Computed values

HSE06 on r2SCAN geometries predicts that an In atom (bonded to 6 O; to 5 O without the defect; 2.73 Å from the defect) at interstitial H (charge -1; as a hydroxyl; nearest metals Zn at 2.6 Å, In at 2.7 Å, In at 2.7 Å, Ga at 3.0 Å and Ga at 3.3 Å) in InGaZnO4 in a low-density amorphous state at 5.24 g/cm³ (remark: such values missed their lab check, which had only other elements; a learned potential made the glass; metals trap two of the electrons, and in HSE06 such forms are almost never as stable as charge +1; includes a lasting rearrangement of the glass) has an indium-115 quadrupolar coupling C_Q of 109 MHz.